Simulation summary

At the r2SCAN+rVV10 level, P:Hf0.5Zr0.5O2, tetragonal P42/nmc, 12.5% cation-site substitution with 3.12% cation-site vacancies as charge compensation (unstressed, disorder represented by a single Zr14Hf13P4O64 quasirandom cell) (remark: this method missed its lab check; the tetragonal cell is distorted, and is tetragonal only on average) shows a mean static permittivity (at fixed strain) of 26.5, a lowest principal static permittivity (at fixed strain) of 19.6, a middle principal static permittivity (at fixed strain) of 28.2 and a highest principal static permittivity (at fixed strain) of 31.6.
At the PBEsol level, tetragonal (P42/nmc) ZrO2 with La on 12.5% of the cation sites and compensating vacancies on 3.12% of the O sites (clamped to the polar phase's (111) plane at -2% biaxial strain, in its own lowest orientation, one quasi-random Zr28La4O62 cell) (remark: the same calculation in r2SCAN+rVV10 missed its lab check; the tetragonal cell is distorted, and is tetragonal only on average) shows a mean static permittivity (at fixed strain) of 36.5, a static permittivity normal to the film (at fixed strain, with its fourfold axis at about 55° to the film's normal) of 43.6, a lowest principal static permittivity (at fixed strain) of 24.1, a middle principal static permittivity (at fixed strain) of 33.1 and a highest principal static permittivity (at fixed strain) of 52.2.
At the LDA level, vacancy-compensated Pb-doped Pca2₁ HfO2, Pb on 9.38% of cation sites and vacancies on 4.69% of O sites (unstressed, disorder represented by a single Hf29Pb3O61 quasirandom cell) shows a mean static permittivity (at fixed strain) of 23.2, a static permittivity along the long axis a (at fixed strain) of 21.1, a static permittivity along b (at fixed strain) of 23.0 and a static permittivity along the polar axis c (at fixed strain) of 25.5.
At the PBEsol level, (Y, Nb)-codoped t-ZrO2 (P42/nmc) with dopants on 6.25% and 6.25% of cation sites, respectively (0% biaxial strain relative to the polar phase's (001) plane, lowest-energy orientation for this phase, one Zr28Y2Nb2O64 SQS cell) (remark: the same calculation in r2SCAN+rVV10 missed its lab check) shows a mean static permittivity (at fixed strain) of 54.0, a static permittivity normal to the film (at fixed strain, with its fourfold axis in the film's plane) of 76.4, a lowest principal static permittivity (at fixed strain) of 20.5, a middle principal static permittivity (at fixed strain) of 64.3 and a highest principal static permittivity (at fixed strain) of 77.3.
According to r²SCAN, P21/c HfO2 co-doped with 3.12% La and 3.12% Gd on the cation sublattice, charge-compensated by vacancies on 1.56% of O sites (unstressed, disorder represented by a single Hf30LaGdO63 quasirandom cell) has a mean static permittivity (at fixed strain) of 18.2, a lowest principal static permittivity (at fixed strain) of 15.4, a middle principal static permittivity (at fixed strain) of 19.1 and a highest principal static permittivity (at fixed strain) of 20.2.
According to r2SCAN+rVV10, m-phase HfO2 (P21/c) containing aluminum at 3.12% and vanadium at 3.12% of all cations (unstressed, disorder represented by a single Hf30AlVO64 quasirandom cell) has a mean static permittivity (at fixed strain) of 18.7, a lowest principal static permittivity (at fixed strain) of 15.1, a middle principal static permittivity (at fixed strain) of 19.6 and a highest principal static permittivity (at fixed strain) of 21.3.
According to PBEsol, tetragonal (P42/nmc) HfO2 with Nd on 6.25% of the cation sites and compensating vacancies on 1.56% of the O sites (clamped to the polar phase's (001) plane at -2% biaxial strain, in its own lowest orientation, one quasi-random Hf30Nd2O63 cell) (remark: the same calculation in r2SCAN+rVV10 missed its lab check; the tetragonal cell is distorted, and is tetragonal only on average) has a mean static permittivity (at fixed strain) of 34.3, a static permittivity normal to the film (at fixed strain, with its fourfold axis in the film's plane) of 36.9, a lowest principal static permittivity (at fixed strain) of 24.0, a middle principal static permittivity (at fixed strain) of 32.6 and a highest principal static permittivity (at fixed strain) of 46.1.
According to LDA, rutile TiO2–HfO2 with (100) superlattice ordering (1 and 3 cation planes in turn, stress-free, space group P2, the ideal rutile cell's axes, single domain at 0 K and fixed strain) (remark: the same calculation in r2SCAN+rVV10 missed its lab check; undoped rutile TiO2 comes out much too soft) has a mean static permittivity of 28.8, a static permittivity normal to the layers of 29.1, a static permittivity along a of 29.1, a static permittivity along b of 30.2 and a static permittivity along c of 27.0.